| formula | symmetry | method | volume [Å³ per atom] |
|---|---|---|---|
| Sr2AgAs | Fm-3m | r²SCAN+D3(BJ) | 27.4 |
| InGa3P3Sb | R3m | LDA | 23.0 |